DFT results

Calculations on an O atom (neighbours Ga at 1.87 Å (which has 4 O), In at 2.17 Å (5 O), In at 2.20 Å (5 O), Zn at 2.36 Å (4 O)) in melt-quenched amorphous InGaZnO4 (quench rate 3 K/ps) (defect-free quenched configuration #3, spectral broadening 1 eV, measured ZnO peak used as the energy calibration standard) with r2SCAN with a full core hole (remark: not checked against measurements; a learned potential made the glass) yield a peak cross-section of the O K-edge absorption (1st of 3 peaks) of 1.08 Mb, a peak cross-section of the O K-edge absorption (2nd of 3 peaks) of 0.76 Mb and a peak cross-section of the O K-edge absorption (3rd of 3 peaks) of 0.39 Mb.